## InGaZnO4 (amorphous, quench rate = 270 K/ps), In atom (bonded to 6 O; 3.48 Å from the defect) at interstitial H (charge +1; as a hydroxyl; nearest metals Zn at 2.6 Å, Ga at 2.7 Å, In at 2.7 Å, Zn at 2.7 Å and Zn at 2.8 Å)
HSE06 on r2SCAN geometries results
remark: such values missed their lab check, which had only other elements; a learned potential made the glass
¹¹⁵In quadrupolar coupling constant C_Q: 167 MHz